First-principles data

When SiCl3N(CH3)2 surface species on a Mo3Si(110) slab with silicon termination is calculated with RPBE//rev-vdW-DF2 (remark: the same calculation in rev-vdW-DF2 missed its lab check; an adsorbed state has a lower form, perhaps behind a barrier), the adsorbate binding energy (negative = attractive) is 0.50 eV and the E_f vs. CH4(g), NH3(g), SiH4(g), HCl(g) and H2(g) is 0.31 eV.